DFT results

At the rev-vdW-DF2 + harmonic transition-state theory level, outward boron transport at the (111)-oriented molybdenum surface (1.9 B atoms/nm², from its most stable site 2.15 to 4.3 Å deep to that up to 2.15 Å deep) (remark: not checked against measurements) shows a log₁₀[k(200 °C)/s⁻¹] of -2.7, a log₁₀[k(300 °C)/s⁻¹] of 0.1 and a log₁₀[k(400 °C)/s⁻¹] of 2.0. At the rev-vdW-DF2 + harmonic transition-state theory level, inward diffusion of O at the Rh(111) surface (the most weakly bound atom of an adsorbed layer of 14.2 O atoms/nm² (8 per cell), with the others left on the surface, from its most stable site on the surface to that up to 2.15 Å deep) (remark: not checked against measurements; the saddle leads to a state with a displaced host atom) shows a log₁₀[k(200 °C)/s⁻¹] of -13.1, a log₁₀[k(300 °C)/s⁻¹] of -8.5 and a log₁₀[k(400 °C)/s⁻¹] of -5.2. According to rev-vdW-DF2 + harmonic transition-state theory, inward diffusion of Si at the Al-terminated (110) surface of the γ phase of TiAl (indices of the four-atom cell, 1.5 Si atoms/nm², from its most stable site on the surface to that up to 2.15 Å deep) (remark: not checked against measurements; metastable, as a structure with a displaced host atom lies lower; a whole plane shifted sideways, so it may depend on the slab's size; a lower route may have been missed; rough, as the saddle is mainly a motion of other atoms; the saddle leads to a state with a displaced host atom) has a log₁₀[k(200 °C)/s⁻¹] of -8.4, a log₁₀[k(300 °C)/s⁻¹] of -4.8 and a log₁₀[k(400 °C)/s⁻¹] of -2.3. At the RPBE + harmonic transition-state theory on rescaled rev-vdW-DF2 geometries and vibrations level, migration of the S atom deeper into Ru at its (10-10) surface (1.4 S atoms/nm², from its most stable site on the surface to that 2.15 to 4.3 Å deep) (remark: not checked against measurements; rough, as the saddle is mainly a motion of other atoms; the saddle leads to a state with a displaced host atom) shows a log₁₀[k(200 °C)/s⁻¹] of -55.1, a log₁₀[k(300 °C)/s⁻¹] of -43.4 and a log₁₀[k(400 °C)/s⁻¹] of -35.1. At the transition-state theory on r²SCAN+rVV10 level, the reaction Si-O + NH3 → Si-NH2 + H-O of one molecule with one Si-O bond in amorphous phase of Hf2Si2O5N2 (at one 1.65 Å bond picked as typical, with the attacked Si bonded to 2 O and 2 N, and the leaving O to 1 Si and 2 Hf at angles of 85° and 133° to the bond) (remark: not checked against measurements; a learned potential made the glass; other bonds change too; may be several orders of magnitude too high; the search is unsure in glasses with a metal; the highest of 2 saddles; includes the molecule's move from another atom, where it may react more easily; a higher saddle may lie on the way; no tunnelling or back reaction) shows a base-10 logarithm of the unimolecular rate constant in s⁻¹ for reaction of the pre-reactive complex at 25 °C of -19.9.